Simulation summary

Compound	Space group	Theory	Result
GaTi4Ge7	I-4m2	r2SCAN	Ti 3d partial density of states at the Fermi level per eV per Ti atom 0.48; Ga 4s partial density of states at the Fermi level per eV per Ga atom 0.006; Ga 4p partial density of states at the Fermi level per eV per Ga atom 0.065; Ge 4s partial density of states at the Fermi level per eV per Ge atom 0.006; Ge 4p partial density of states at the Fermi level per eV per Ge atom 0.067
ZrVTe4	P2/m	r2SCAN+rVV10	Vzz(Zr) -5.03 ×10²¹ V/m²; quadrupole asymmetry parameter for zirconium 0.45; abs(CQ) for Zr 21.4 MHz; highest-frequency Zr NQR line 6.19 MHz; Vzz(V) 3.24 ×10²¹ V/m²; quadrupole asymmetry parameter for vanadium 0.96